Simulation summary

H3O⁺-assisted cleavage of the Si–N bond of Si(NH2)3-NH2 (a Si3N4 model cluster) by HF in water, 1 M pre-complexed etchant, +3 explicit H2O, associative route by LC-ωPBE-D3(BJ)/SMD//B3LYP-D4 (remark: this method missed its lab check; the change with temperature is unreliable; ωB97M-V's Si-N barriers are far below those from measured etch rates) -> common logarithm of the transition-state theory (TST) rate per bond per second with 1 molar pre-associated etchant at 80 °C 7.9
Si–O bond cleavage in Si(OH)2F-OSi(OH)3 (SiO2 cluster model) by HO2⁻ in aqueous solution with the anion's O–O bond left intact, plus 3 explicit H2O, etchant conc. 1 M, proceeding associatively by LC-ωPBE-D3(BJ)/SMD//B3LYP-D4 (remark: this method missed its lab check; the change with temperature is unreliable) -> log10 of the pseudo-first-order Eyring rate constant per bond in s⁻¹ at 80 °C and 1 mol/L etchant 4.6
the aqueous cleavage of the Si-O bond of Si(OH)-O at a corner of the cage Si4O6, whose other corners bear H (a cluster model of SiO2) by water, 3 further explicit waters, in pure water, associative path by LC-ωPBE-D3(BJ)/SMD//B3LYP-D4 (remark: this method missed its lab check; the change with temperature is unreliable) -> log10 of the per-bond transition state theory rate in s⁻¹ at 80 °C in pure H2O 2.3, log10 of the per-bond transition state theory rate in s⁻¹ at 160 °C in pure H2O 2.6
aqueous cleavage of the Al-O bond of Al(OH)2(H2O)-OSi(OH)3 (a cluster model of a silicate of Al) by water, hydrolysis pathway, in pure water, 3 extra water molecules treated explicitly by LC-ωPBE-D3(BJ)/SMD//B3LYP-D4 (remark: this method missed its lab check; the change with temperature is unreliable; the metal has fewer neighbors than in many solids, so may react far more easily than its film; the metal may hold too few waters; ωB97M-V's barriers on metals are below measured ones; forms with a further bridge, which can be much lower, were left out) -> log10 of the per-bond transition state theory rate in s⁻¹ at 80 °C in pure H2O 6.6, log10 of the per-bond transition state theory rate in s⁻¹ at 160 °C in pure H2O 6.3
aqueous cleavage of the In-O bond of In(OH)2(H2O)-OSn(OH)3 (a cluster model of an oxide of In, Ga, Zn or Sn, such as IGZO or ITO) by OH⁻, with 3 extra water molecules treated explicitly, 1 mol L⁻¹ etchant, via hydrolysis by r2SCAN-D4/SMD//B3LYP-D4 (remark: this method missed its lab check; the change with temperature is unreliable; the metal has fewer neighbors than in many solids, so may react far more easily than its film; the metal may hold too few waters; ωB97M-V's barriers on metals are below measured ones; forms with a further bridge, which can be much lower, were left out) -> log10 of the pseudo-first-order Eyring rate constant per bond in s⁻¹ at 80 °C and 1 mol/L etchant 6.7
the aqueous cleavage of the Si-N bond of SiF3-NHSiH3 (a cluster model of silicon nitride) by NH2OH (by its O), 3 further explicit waters, etchant at 1 mol/L, associative path by ωB97M-V/C-PCM//B3LYP-D4 (remark: this method missed its lab check; the change with temperature is unreliable; another path, with a much lower barrier, may be taken instead; ωB97M-V's Si-N barriers are far below those from measured etch rates) -> log10 of the pseudo-first-order Eyring rate constant per bond in s⁻¹ at 80 °C and 1 mol/L etchant 5.5
aqueous-phase scission of the hafnium–oxygen bond in Hf(OH)3-OHf(OH)3 (a molecular model for HfO2) by the OH⁻ ion, with 3 extra water molecules treated explicitly, 1 mol L⁻¹ etchant, via hydrolysis by LC-ωPBE-D3(BJ)/SMD//B3LYP-D4 (remark: this method missed its lab check; the change with temperature is unreliable; the metal has fewer neighbors than in many solids, so may react far more easily than its film; the metal may hold too few waters; ωB97M-V's barriers on metals are below measured ones; forms with a further bridge, which can be much lower, were left out) -> log10 of the pseudo-first-order Eyring rate constant per bond in s⁻¹ at 80 °C and 1 mol/L etchant 4.4
aqueous cleavage of the Si-O bond of Si(OH)2-O in the ring Si(OH)2O(Si(OH)2O)3 (a cluster model of SiO2) by H3PO4, plus 3 explicit H2O, etchant conc. 1 M, proceeding associatively by r2SCAN-D4/SMD//B3LYP-D4 (remark: this method missed its lab check; the change with temperature is unreliable) -> log10 of the pseudo-first-order Eyring rate constant per bond in s⁻¹ at 80 °C and 1 mol/L etchant 2.6, log10 of the pseudo-first-order Eyring rate constant per bond in s⁻¹ at 160 °C and 1 mol/L etchant 3.3
the aqueous cleavage of the Si-Ge bond of SiH(OH)2-GeH3 (a cluster model of SiGe) by water, 3 further explicit waters, in pure water, associative path by r2SCAN-D4/SMD//B3LYP-D4 (remark: this method missed its lab check; the change with temperature is unreliable; a lower path may exist; ωB97M-V's barriers for Ge and SiGe are far above those from measured etch rates) -> log10 of the per-bond transition state theory rate in s⁻¹ at 80 °C in pure H2O 1.4, log10 of the per-bond transition state theory rate in s⁻¹ at 160 °C in pure H2O 2.3
H3PO4 attack on a TiF3-OTi(OH)3 cluster representing TiO2 with Ti–O bond rupture in aqueous medium, extra explicit waters: 3, etchant: 1 M, path: new group binds to the metal first by LC-ωPBE-D3(BJ)/SMD//B3LYP-D4 (remark: this method missed its lab check; the change with temperature is unreliable; the metal has fewer neighbors than in many solids, so may react far more easily than its film; the metal may hold too few waters; ωB97M-V's barriers on metals are below measured ones; forms with a further bridge, which can be much lower, were left out) -> log10 of the pseudo-first-order Eyring rate constant per bond in s⁻¹ at 80 °C and 1 mol/L etchant 7.5, log10 of the pseudo-first-order Eyring rate constant per bond in s⁻¹ at 160 °C and 1 mol/L etchant 7.9
the aqueous cleavage of the Si-N bond of SiH2(NH2)-NHSiH3 (a cluster model of hydrogen-rich nitride or polysilazane) by HF2⁻, 3 further explicit waters, etchant at 1 mol/L, associative path by LC-ωPBE-D3(BJ)/SMD//B3LYP-D4 (remark: this method missed its lab check; the change with temperature is unreliable; probably overstates the barrier, as another protonated group would leave first; ωB97M-V's Si-N barriers are far below those from measured etch rates) -> log10 of the pseudo-first-order Eyring rate constant per bond in s⁻¹ at 80 °C and 1 mol/L etchant 5.9
aqueous-phase Ge–H bond breaking induced by HF2⁻ in the Ge(GeH3)2(SiH3)–H cluster representing SiGe, extra explicit H2O: 3, etchant: 1 mol/L, pathway: direct, no adduct by ωB97M-V/C-PCM//B3LYP-D4 (remark: this method missed its lab check; the change with temperature is unreliable; ωB97M-V's barriers for Ge and SiGe are far above those from measured etch rates) -> log10 of the pseudo-first-order Eyring rate constant per bond in s⁻¹ at 80 °C and 1 mol/L etchant -9.5
Ge–H bond-breaking reaction between HF and the GeH(GeH3)(OH)–H cluster model of Ge in water, extra explicit H2O: 3, etchant: 1 mol/L, pathway: direct, no adduct by r2SCAN-D4/SMD//B3LYP-D4 (remark: this method missed its lab check; the change with temperature is unreliable; ωB97M-V's barriers for Ge and SiGe are far above those from measured etch rates) -> log10 of the pseudo-first-order Eyring rate constant per bond in s⁻¹ at 80 °C and 1 mol/L etchant -3.8
the aqueous cleavage of the Ge-H bond of GeH(GeH3)2-H (a cluster model of germanium) by F⁻, 3 further explicit waters, etchant at 1 mol/L, direct path with no adduct by r2SCAN-D4/SMD//B3LYP-D4 (remark: this method missed its lab check; the change with temperature is unreliable; ωB97M-V's barriers for Ge and SiGe are far above those from measured etch rates) -> log10 of the pseudo-first-order Eyring rate constant per bond in s⁻¹ at 80 °C and 1 mol/L etchant -11.7
aqueous Hf-O scission with F⁻ as the etching species (Hf(OH)3-OHf(OH)3 cluster for HfO2), extra explicit waters: 3, etchant: 1 M, path: new group binds to the metal first by PBE0-D3(BJ)/SMD//B3LYP-D4 (remark: this method missed its lab check; the change with temperature is unreliable; the metal has fewer neighbors than in many solids, so may react far more easily than its film; the metal may hold too few waters; ωB97M-V's barriers on metals are below measured ones; forms with a further bridge, which can be much lower, were left out) -> log10 of the pseudo-first-order Eyring rate constant per bond in s⁻¹ at 80 °C and 1 mol/L etchant 6.2
the aqueous oxidation of the Si-H bond of SiH(SiH3)2-H (a cluster model of silicon) by ClO⁻, 3 further explicit waters, etchant at 1 mol/L, multistep oxidation by LC-ωPBE-D3(BJ)/SMD//B3LYP-D4 (remark: this method missed its lab check; the change with temperature is unreliable) -> log10 of the pseudo-first-order Eyring rate constant per bond in s⁻¹ at 80 °C and 1 mol/L etchant -7.2
HF attack on a Sn(OH)3-OSn(OH)3 cluster representing SnO2 with Sn–O bond rupture in aqueous medium, extra explicit waters: 3, etchant: 1 M, path: new group binds to the metal first by r2SCAN-D4/SMD//B3LYP-D4 (remark: this method missed its lab check; the change with temperature is unreliable; the metal has fewer neighbors than in many solids, so may react far more easily than its film; the metal may hold too few waters; ωB97M-V's barriers on metals are below measured ones; forms with a further bridge, which can be much lower, were left out) -> log10 of the pseudo-first-order Eyring rate constant per bond in s⁻¹ at 80 °C and 1 mol/L etchant 5.6
cleavage of the Si-N bond in Si(NHSiH3)2F-NHSiH3 (Si3N4 cluster model) by aqueous F⁻ in the presence of NH4⁺, 1 M pre-complexed etchant, +3 explicit H2O, associative route by PBE0-D3(BJ)/SMD//B3LYP-D4 (remark: this method missed its lab check; the change with temperature is unreliable; ωB97M-V's Si-N barriers are far below those from measured etch rates) -> common logarithm of the transition-state theory (TST) rate per bond per second with 1 molar pre-associated etchant at 80 °C 4.1
aqueous cleavage of the Si-O bond of Si(OSiH3)2(SiH3)-OSiH3 (a cluster model of silicon's native oxide) by OH⁻, plus 3 explicit H2O, etchant conc. 1 M, proceeding associatively by r2SCAN-D4/SMD//B3LYP-D4 (remark: this method missed its lab check; the change with temperature is unreliable) -> log10 of the pseudo-first-order Eyring rate constant per bond in s⁻¹ at 80 °C and 1 mol/L etchant 5.2
ethylenediamine-assisted hydrolysis of the Si–Si bond in the silicon cluster model Si(SiH3)F2-SiH3 in aqueous solution, plus 3 explicit H2O, etchant conc. 1 M, proceeding associatively by PBE0-D3(BJ)/SMD//B3LYP-D4 (remark: this method missed its lab check; the change with temperature is unreliable) -> log10 of the pseudo-first-order Eyring rate constant per bond in s⁻¹ at 80 °C and 1 mol/L etchant 7.5
aqueous-phase reaction of HF2⁻ with SiHF2-SiH3 (Si cluster model) that breaks the Si-Si bond, plus 3 explicit H2O, etchant conc. 1 M, proceeding associatively by DLPNO-CCSD(T)/CBS//B3LYP-D4 plus ωB97M-V/SMD solvation (remark: this method missed its lab check; the change with temperature is unreliable) -> log10 of the pseudo-first-order Eyring rate constant per bond in s⁻¹ at 80 °C and 1 mol/L etchant 0.9
NH3-assisted hydrolysis of the Si–N bond in the silicon nitride cluster model Si(NHSiH3)2F-NHSiH3 in aqueous solution, plus 3 explicit H2O, etchant conc. 1 M, proceeding associatively by PBE0-D3(BJ)/SMD//B3LYP-D4 (remark: this method missed its lab check; the change with temperature is unreliable; a lower path may exist; ωB97M-V's Si-N barriers are far below those from measured etch rates) -> log10 of the pseudo-first-order Eyring rate constant per bond in s⁻¹ at 80 °C and 1 mol/L etchant 3.5
OH⁻-induced Si-Si cleavage in water of the SiH2-SiH2 linkage in the cyclic a-Si model cluster SiH2(SiH2)3, extra explicit H2O: 3, etchant: 1 mol/L, pathway: direct, no adduct by PBE0-D3(BJ)/SMD//B3LYP-D4 (remark: this method missed its lab check; the change with temperature is unreliable) -> log10 of the pseudo-first-order Eyring rate constant per bond in s⁻¹ at 80 °C and 1 mol/L etchant 3.2
Si-Ge scission by HF with HCl (aqueous, SiGe modeled as the cluster SiH2(GeH3)-GeH3), adduct-free direct pathway, 1 M etchant as a preformed complex, 3 added explicit waters by r2SCAN-D4/SMD//B3LYP-D4 (remark: this method missed its lab check; the change with temperature is unreliable; ωB97M-V's barriers for Ge and SiGe are far above those from measured etch rates) -> common logarithm of the transition-state theory (TST) rate per bond per second with 1 molar pre-associated etchant at 80 °C -5.8